First-principles data

crystal  symmetry  system  functional  result
(100)-oriented tetragonal ScAuGe surface  #129  9.5 Å film  DFT (PBE)  mean distance to the nearest neighbour 2.724 Å; distance between the film's outermost nuclei 7.463 Å; shortest distance between two atoms 2.626 Å
monoclinic ZnPS₃  #12  free-standing 2D crystal, 2 layers  PBE+D3(BJ)  mean distance to the nearest neighbour 2.137 Å; height between the outermost atoms 9.624 Å; mean spacing of the layers 6.398 Å
HfWCo2Si2  Pmc21  (010) surface, 21.2 Å film  DFT (PBE)  mean distance to the nearest neighbour 2.396 Å; distance between the film's outermost nuclei 19.98 Å; shortest distance between two atoms 2.259 Å
rock-salt TiN  Fm-3m  (110) surface, 8.9 Å film  DFT-LDA  mean distance to the nearest neighbour 2.020 Å; distance between the film's outermost nuclei 7.319 Å; shortest distance between two atoms 1.964 Å
ThGe₂  -  (001) thin film, about 10 Å thick, with Zr for the outermost Th  DFT (PBEsol)  mean distance to the nearest neighbour 2.695 Å; height between the outermost atoms 8.045 Å; distance from a replaced site to the nearest atom of the rest of the film 2.771 Å
Ni  Fm-3m  (001) surface, 3.5 Å film  DFT (PBE)  mean distance to the nearest neighbour 2.403 Å; distance between the film's outermost nuclei 1.638 Å; shortest distance between two atoms 2.403 Å
YGa2  P6/mmm  (11-20) surface, 8.5 Å film  DFT (PBE)  mean distance to the nearest neighbour 2.729 Å; distance between the film's outermost nuclei 6.905 Å; shortest distance between two atoms 2.496 Å
(100)-oriented orthorhombic CuBiSCl₂ surface  #63  4.0 Å film  DFT (PBE)  mean distance to the nearest neighbour 2.468 Å; distance between the film's outermost nuclei 3.485 Å; shortest distance between two atoms 2.203 Å
IrCoSi4  P4/mmm  (101) surface, 12.8 Å film  DFT (PBE)  mean distance to the nearest neighbour 2.306 Å; distance between the film's outermost nuclei 10.90 Å; shortest distance between two atoms 2.253 Å
(110)-oriented tetragonal MoGeSi surface  #107  11.5 Å film  DFT (PBEsol)  mean distance to the nearest neighbour 2.567 Å; distance between the film's outermost nuclei 9.378 Å; shortest distance between two atoms 2.498 Å
(11-20)-oriented trigonal LiAlS₂ surface  #156  9.4 Å film  DFT (PBEsol)  mean distance to the nearest neighbour 2.234 Å; distance between the film's outermost nuclei 8.499 Å; shortest distance between two atoms 2.108 Å
scotlandite (PbSO₃)  -  (010) surface, 10.6 Å film  DFT (r2SCAN)  mean distance to the nearest neighbour 1.717 Å; distance between the film's outermost nuclei 10.29 Å; shortest distance between two atoms 1.492 Å